Computed values

r2SCAN+rVV10 gives SnGeF6 (space group P312) a magnetization M of 0.00 μB per atom. r2SCAN gives the protactinium germanide PaGe (space group Fm-3m) a magnetization M of 0.00 μB per atom. r2SCAN predicts that RbZrAsSe (space group R3m) has a magnetization M of 0.00 μB per atom. HSE06 gives the copper osmium oxide CuOsO4 (space group Cmmm) a magnetization M of 0.00 μB per atom. rev-vdW-DF2 predicts that La6GeTe5 (space group P-3m1) has a magnetization M of 0.00 μB per atom. optB86b-vdW gives the lead bismuth oxide PbBi2O4 (space group P1) a magnetization M of 0.00 μB per atom. r2SCAN+rVV10 predicts that BiIn2O3F3 (space group P2/c) has a magnetization M of 0.00 μB per atom. HSE06 predicts that the strontium magnesium nitride SrMg5N4 (space group P-3m1) has a magnetization M of 0.00 μB per atom. r2SCAN gives Sc7ThN8 (space group Fm-3m) a magnetization M of 0.00 μB per atom. r2SCAN+U gives the barium nickel niobium oxide Ba2NiNbO6 (space group P63/mmc) a magnetization M of 0.00 μB per atom. r2SCAN gives CsBaRu2Ir2As4 (space group P-4m2) a magnetization M of 0.00 μB per atom. HSE06 predicts that the gallium aluminum nitride Ga2AlN3 (space group Imm2) has a magnetization M of 0.00 μB per atom.